{"formula": "monoclinic ZrLiNaSe₃", "sg": "P2₁/m, monoclinic", "xc": "HSE06", "calculated minimum vertical gap between the valence and conduction bands [eV]": 1.93, "calculated Eg (with SOC) [eV]": 1.80}
{"formula": "V2CuAu", "sg": "P4mm", "xc": "r²SCAN", "K0 [GPa]": 144}
{"formula": "tetragonal Rh₆FeTa", "sg": "P4/mmm, tetragonal", "xc": "r²SCAN", "modulus of elasticity in shear [GPa]": 142, "E [GPa]": 362, "Poisson's ratio σ": 0.27, "density ρ [g/cm3]": 12.7, "bulk modulus [GPa]": 265, "elastic anisotropy (universal index)": 0.53}
{"formula": "orthorhombic Cr₂BaS₄", "sg": "Pmmn, orthorhombic", "xc": "r²SCAN shifted to the HSE06 gap", "refractive index n along [100] at λ = 589 nm": 2.98, "refractive index along the b axis at 589 nm": 2.76, "real part of the refractive index for E ∥ c at 589 nm": 3.00}
{"formula": "BiFeSe", "sg": "P21/c", "xc": "r²SCAN", "DOS at the Fermi level [per eV per atom]": 0.43}
{"formula": "orthorhombic Ir₅VTi₆", "sg": "Cmmm, orthorhombic", "xc": "r²SCAN", "modulus of elasticity in shear [GPa]": 87.7, "E [GPa]": 233, "Poisson's ratio σ": 0.33, "density ρ [g/cm3]": 12.2, "bulk modulus [GPa]": 229, "elastic anisotropy (universal index)": 0.20}
{"formula": "orthorhombic Sn₂Ca₃Sr", "sg": "Pmc2₁, orthorhombic", "xc": "r²SCAN shifted to the HSE06 gap", "refractive index n along [100] at λ = 589 nm": 3.38, "refractive index along the b axis at 589 nm": 4.78, "real part of the refractive index for E ∥ c at 589 nm": 4.05}
{"formula": "Cs3NpPu2Se6", "sg": "C2/m", "xc": "HSE06", "calculated bandgap [eV]": 1.8}
{"formula": "trigonal RuZrI₆", "sg": "P31m, trigonal", "xc": "r²SCAN+rVV10", "shortest Ru–I bond length [Å]": 2.73, "shortest Zr–I bond length [Å]": 2.81}
{"formula": "Ba4CrTa3O12", "sg": "Im-3m", "xc": "r²SCAN+U", "n(Ba 5p) per atom summed over filled states": 5.9, "DOS-weighted average of E − EF over occupied Ba 5p states [eV]": -14.14, "n(Cr 3d) per atom summed over filled states": 4.1, "DOS-weighted average of E − EF over occupied Cr 3d states [eV]": -4.71, "n(Ta 5d) per atom summed over filled states": 2.6, "DOS-weighted average of E − EF over occupied Ta 5d states [eV]": -6.23}
{"formula": "cubic Ti₃YSr₄O₁₂", "sg": "Im-3m, cubic", "xc": "r²SCAN", "partial DOS of Sr 4d states at EF per eV and Sr atom": 0.027, "partial DOS of Y 4d states at EF per eV and Y atom": 0.003, "partial DOS of Ti 3d states at EF per eV and Ti atom": 0.003, "partial DOS of O 2p states at EF per eV and O atom": 0.48}
{"formula": "trigonal IrPdSrO₆", "sg": "P-31c, trigonal", "xc": "r²SCAN", "modulus of elasticity in shear [GPa]": 41.7, "E [GPa]": 110, "Poisson's ratio σ": 0.32, "density ρ [g/cm3]": 6.38, "bulk modulus [GPa]": 95.1, "elastic anisotropy (universal index)": 0.72}
{"formula": "monoclinic GaSc₆As₂Se₃", "sg": "C2/m, monoclinic", "xc": "r²SCAN", "formation energy per atom [eV/atom]": -1.6}
{"formula": "monoclinic RhCuS₂", "sg": "P2₁/m, monoclinic", "xc": "HSE06", "calculated bandgap [eV]": 1.6}
{"formula": "Pb3Zn3V2PoO14", "sg": "P321", "xc": "r²SCAN", "Vzz(V) [×10²¹ V/m²]": -1.92, "η of the EFG at V": 0.00, "magnitude of the V quadrupole coupling constant [MHz]": 2.41, "highest nuclear quadrupole resonance frequency of vanadium [MHz]": 0.517, "Vzz(Po) [×10²¹ V/m²]": 1.18, "η of the EFG at Po": 0.00}
{"formula": "monoclinic SnCdAsP", "sg": "Cc, monoclinic", "xc": "r²SCAN+rVV10 shifted to the HSE06 gap", "calculated E_onset − Eg [eV]": 0.15, "direct optical absorption onset E_onset at 10 μm⁻¹ [eV]": 2.02, "589 nm absorption coefficient due to k-conserving transitions [per μm]": 12, "ideal solar conversion efficiency of a 0.5 micron thick PV cell without phonon-assisted absorption [%]": 21.7}